Computed values

* tetragonal Br2 F4 Ge1 Rb2 in I4/mmm: PBEsol calculated E_g^dir 3.869 eV